formula & symmetry & system & experiment & method & remark & result \\
\hline
TaNb$_{4}$P$_{5}$ & No. 166 & - & - & PBE & - & density 7.168 g/cm³; mean distance to the nearest neighbour 2.507 Å; lattice constant a 3.609 Å; lattice constant c 43.60 Å; mean distance from the P site to its 6 nearest neighbours 2.542 Å \\
V$_{6}$GaSi & No. 200 & under biaxial strain of -3% in the (001) plane & - & PBEsol & - & density 6.702 g/cm³; mean distance to the nearest neighbour 2.319 Å; shortest distance from Si to its first shell of neighbours 2.554 Å; longest distance from Si to its first shell of neighbours 2.642 Å; strain normal to the (001) plane 3.160 % \\
HfTiV$_{2}$O$_{8}$ & No. 35 & - & - & r²SCAN & - & longest distance from V to its first shell of neighbours 2.033 Å \\
CuInO$_{2}$ & No. 160 & constrained to the CuGaO$_{2}$ lattice & - & r²SCAN & - & density of states within about 0.2 eV of the Fermi level 0.368 states/eV per atom; mean Fermi velocity 1.970 10⁵ m/s \\
In$_{3}$Sn$_{2}$ & No. 69 & under biaxial strain of +0.8% in the (001) plane & - & PBEsol & - & volume 26.1 Å³ per atom \\
KLaTi$_{2}$O$_{6}$ & No. 25 & - & - & PBEsol & - & lattice constant a 3.884 Å; lattice constant b 7.801 Å; lattice constant c 3.887 Å; density 5.212 g/cm³; mean distance to the nearest neighbour 2.082 Å \\
EuAlGe & No. 187 & - & - & PBEsol & - & density of states within about 0.2 eV of the Fermi level 1.658 states/eV per atom; mean Fermi velocity 1.467 10⁵ m/s; spin polarisation near the Fermi level 75.69 %; largest spin moment on one atom 6.707 μB \\
MoTiCN & No. 6 & constrained to the CrTiCN lattice & - & r²SCAN & - & density of states within about 0.4 eV of the Fermi level 0.279 states/eV per atom \\
Co$_{2}$NiSi$_{6}$ & No. 139 & under biaxial strain of +1.2% in the (001) plane & - & PBEsol & - & volume 12.7 Å³ per atom \\
BiSb$_{3}$Se$_{3}$Te$_{3}$ & No. 160 & - & - & PBE+D3(BJ) & doubtful: the gap is so narrow that the bands may be inverted & hole mass (harmonic mean over directions) 0.105 m_e \\
10H-ZnS & - & initialized in form 1 of P63mc & ZnS (sphalerite, F-43m): band gap 3.7 eV (0 K) & PBE & - & calculated smallest direct gap 2.031 eV \\
In$_{4}$P$_{2}$AsSb & No. 25 & - & - & PBE & - & volume 29.6 Å³ per atom \\
ScBa2NbO6 & P4/mmm & on the lattice of ScPb2NbO6 & - & PBEsol & - & mean distance to the nearest neighbour 2.138 Å; mean distance from the Ba site to its 12 nearest neighbours 2.868 Å \\
Ba3Ti2SnO9 & P4/mmm & - & - & PBE0 & - & calculated band gap 3.95 eV \\
AlSbP$_{2}$Cl$_{2}$ & No. 10 & - & - & PBEsol & - & volume 21.9 Å³ per atom \\
CTe$_{3}$O & No. 8 & - & - & rev-vdW-DF2 & - & volume 22.3 Å³ per atom \\
Ta$_{5}$HfN$_{6}$ & No. 189 & - & - & PBEsol & - & density of states within about 0.4 eV of the Fermi level 0.133 states/eV per atom \\
Li$_{4}$Cd$_{2}$SnGeS$_{8}$ & No. 6 & pressure: 2 GPa & - & r²SCAN & - & calculated band gap 2.72 eV \\
SrPbTiSnS6 & F-43m & - & - & vdW-DF-cx & - & density of states within about 0.2 eV of the Fermi level 0.321 states/eV per atom \\
Sr$_{2}$TiRuO$_{6}$ & No. 123 & pressure: 6 GPa & - & PET-OMat-S (machine-learned potential) & - & volume 11.9 Å³ per atom \\
Cs2FCl & R-3m & - & - & PBE & doubtful & hole mass (harmonic mean over directions) 2.800 m_e \\
ZrCrN$_{2}$ & No. 123 & constrained to the ZrTiN$_{2}$ lattice & - & PBE & - & density of states within about 0.2 eV of the Fermi level 0.375 states/eV per atom; mean Fermi velocity 5.412 10⁵ m/s; spin polarisation near the Fermi level 29.53 %; largest spin moment on one atom 2.809 μB; Drude plasma energy (mean over directions) 5.856 eV; Drude plasma energy (in the basal plane) 6.056 eV \\
IrCo$_{3}$GeSi$_{3}$ & No. 146 & pressure: 2.5 GPa & - & PW91 & - & calculated band gap 0.00 eV \\
Sr$_{2}$AlTaO$_{6}$ & No. 123 & - & - & PBE & - & calculated band gap 1.11 eV \\